Simulation summary

| compound | space group | case | experiment | functional | remark | result |
|---|---|---|---|---|---|---|
| Na2Ba6BiSbO12 | R-3 | - | - | DFT-LDA | - | hole effective mass (harmonic mean over directions) 2.205 m_e; VRH shear modulus G 44.73 GPa; Hill-averaged Young's modulus 115.8 GPa; highest Γ-point phonon frequency of the simulation cell 607.0 cm^-1; alloy formation enthalpy from the R$\bar{3}$c parent compounds NaBa$_{3}$BiO$_{6}$ and NaBa$_{3}$SbO$_{6}$ 0.675 meV atom⁻¹; ν$_{H}$ 0.294 |
| (110) intermetallic Fe$_{2}$CoNi surface | P4/mmm | 7.2-Å-thick slab | - | GGA-PBE | - | net spin moment 1.97 μ_B/atom |
| BiYO2Te | I4mm | - | - | HSE03 | - | computed maximum gap around the Fermi energy 1.557 eV; computed energy separation between the highest filled and lowest empty states 1.557 eV |
| (10$\bar{1}$0) hcp magnesium metal surface | P6$_{3}$/mmc | 22.0-Å-thick slab | Mg (P63/mmc): mean surface energy 0.79 J/m² | EAM (force field) | - | surface energy σ 0.38 J/m² |
| (110) ordered In$_{0.5}$Al$_{0.5}$Sb surface | I$\bar{4}$2d | 9.0-Å-thick slab | - | HSE06@PBE | - | ionization potential (IP) 4.98 eV |
| GeSi$_{2}$N$_{4}$ | P2$_{1}$/m | neutral germanium-on-silicon antisite defect (site 2 of 2), 28-atom supercell | - | HSE06@PBE | - | computed maximum gap around the Fermi energy 4.952 eV; computed energy separation between the highest filled and lowest empty states 4.952 eV |
| ordered NiGe$_{0.25}$Si$_{0.75}$ | Pmm2 | - | - | GGA-PBEsol | - | formation energy per atom -0.47 eV per atom |
| ordered In$_{0.5}$Ga$_{0.25}$Al$_{0.25}$Sb | P$\bar{4}$m2 | - | - | GGA-PBEsol | - | formation energy per atom -0.08 eV per atom |
| GaAlNAs | P3m1 | neutral Ga vacancy (4-fold site), 32-atom cell | - | BLYP | - | electronic DOS in a window of about ±0.4 eV centered on the Fermi energy 0.143 states/eV per atom |
| intermetallic AgAl$_{3}$ | P4/mmm | aluminum-site silicon (next to 4 Ag and 8 Al), biaxial ε$_{∥}$ = -1% on (001), 4.17% Si | - | GGA-PBE | - | electronic DOS in a window of about ±0.4 eV centered on the Fermi energy 0.312 states/eV per atom |
| anatase-type ZrO2 | I41/amd | (110) surface, 4.2 Å film | ZrO2 (phase not stated): electron affinity 2.4 eV | HSE06@PBE | - | electron affinity χ 1.71 eV |
| antifluorite dimagnesium germanide | Fm$\bar{3}$m | magnesium-site indium, sublattice concentration 1/16 | - | GGA-PBE | - | lattice parameter a 6.446 Å; average distance from the dopant site to its 4 nearest neighbors 2.836 Å; per-atom volume change ΔV/V$_{0}$ 1.224 % |
| thorium technetium silicide (ThTc$_{2}$Si$_{2}$) | I4/mmm | silicon-site germanium, at a (001) biaxial strain of +1.6% (ordered structure's axes), site fraction 1/10 | - | GGA-PBEsol | - | substitution energy 0.52 eV |
| magnesium titanium nitride (MgTiN$_{2}$) | Pnma | - | - | GGA-PBEsol | - | computed maximum gap around the Fermi energy 0.583 eV; computed energy separation between the highest filled and lowest empty states 0.583 eV |
| yttrium scandium indium nitride (Y$_{2}$Sc$_{2}$InN$_{5}$) | I4/mmm | (110) face, 7.1-Å-thick slab | - | GGA-PBE | - | electron affinity χ 2.92 eV |
| w-BN | P63mc | neutral B vacancy, 48-atom cell | - | r2SCAN+rVV10 | - | net spin magnetization integrated over the cell 3 μB; largest single-site spin moment (m$_{max}$) 0.474 μB |
| (100) alpha-PbO2-type stannic oxide surface | - | 7.2-Å-thick slab | SnO2 (P42/mnm): ionisation energy 7.9 eV | GGA-PBEsol | - | ionization potential (IP) 7.77 eV |
| bismuth oxyselenide | I4/mmm | selenium-site antimony, sublattice concentration 1/5 | - | PBE0 | doubtful | net spin magnetization integrated over the cell 0.000 μB; largest single-site spin moment (m$_{max}$) 0.000 μB |
| AlN | Fm-3m | (110) surface, 7.2 Å film | bulk AlN (2H, P63mc): band gap 6.2 eV (direct) | HSE | - | computed bandgap energy 1.91 eV |
| (111) Cu3Au-type Pt$_{3}$Mn surface | - | 6.8-Å-thick slab | - | GGA-PBE | - | electronic DOS in a window of about ±0.2 eV centered on the Fermi energy 1.078 states/eV per atom; degree of spin polarisation around E$_{F}$ -6.01 %; largest single-site spin moment (m$_{max}$) 4.059 μB |
| (010) ordered Mg$_{0.2}$Cd$_{0.8}$S$_{0.2}$Te$_{0.8}$ surface | Cm | 6.9-Å-thick slab | - | r²SCAN | - | ⟨d$_{NN}$⟩ 2.666 Å; extent of the slab's atomic coordinates along the surface normal 5.047 Å; shortest interatomic distance 2.477 Å |
| TaSiC$_{2}$ | P3m1 | silicon-site gallium (site 1 of 2), sublattice concentration 1/8 | - | GGA-PBE | - | electronic DOS in a window of about ±0.4 eV centered on the Fermi energy 0.215 states/eV per atom |
| (100) ordered GaP$_{0.8}$Sb$_{0.2}$ surface | Imm2 | 8.0-Å-thick slab | - | GGA-PBEsol | doubtful: it includes the strain energy of another functional's geometry | surface energy σ 0.74 J/m² |
| orthorhombic lead monoxide | - | - | formation enthalpy -52.07 kcal/mol (yellow, I) | DFT-LDA | doubtful: it includes the strain energy of another functional's geometry | formation energy per atom -1.29 eV per atom |
| ordered In$_{0.8}$Al$_{0.2}$Sb$_{0.2}$As$_{0.8}$ | P1 | - | - | GGA-PBE | - | crystallographic density D$_{x}$ 5.103 g/cm3; ⟨d$_{NN}$⟩ 2.606 Å; lattice parameter a 6.190 Å; lattice parameter b 7.553 Å; cell parameter along the c axis 7.572 Å; mean bond length at the Sb site for 4-fold coordination 2.800 Å |
| LaGaO3 | - | (100) film, about 8 Å thick, with Se for the outermost O | - | GGA-PBEsol | - | ⟨d$_{NN}$⟩ 2.094 Å; thickness between the outermost atoms 9.211 Å; separation between a replacement atom and the closest atom in the rest of the thin film 2.361 Å |
| In4AsP3 | Cm | - | - | PET-OMat-S (machine-learned potential) | - | cell volume per atom 27.2 Å^3/atom |
| Sn2SiGe | Imm2 | - | - | GGA-PBE | - | alloy formation enthalpy from the Imm2 parent compounds SnGe and SnSi 2.845 meV atom⁻¹; highest Γ-point phonon frequency of the simulation cell 335.5 cm^-1 |
| TaNbN | P3m1 | (11-20) surface, 6.2 Å film | - | PET-OMAD-S (machine-learned potential) | - | surface energy σ 2.76 J/m² |
| ordered Sn$_{0.5}$Ge$_{0.5}$CrTe$_{3}$ | - | nanosheet | - | GGA-PBEsol | - | largest single-site spin moment (m$_{max}$) 2.909 μB |
| copper zinc sulfide (CuZnS$_{2}$) | P3m1 | (11$\bar{2}$0) face, 7.3-Å-thick slab | - | GGA-PBE | - | surface energy σ 0.46 J/m² |
| Pb$_{3}$Se$_{2}$Te | C2/m | selenium-site bismuth, sublattice concentration 1/10 | - | GGA-PBE | - | lattice parameter a 7.835 Å; lattice parameter b 13.46 Å; cell parameter along the c axis 4.473 Å; average distance from the dopant site to its 6 nearest neighbors 3.211 Å; per-atom volume change ΔV/V$_{0}$ 0.794 % |